Calculated properties

Calculations on Sc4AsP3 (space group Pm-3m) with r2SCAN meta-GGA (remark: doubtful: it includes the strain energy of another functional's geometry) yield an energy relative to the composition-weighted average of ScAs and ScP in their Fm-3m forms of 8.324 meV per atom.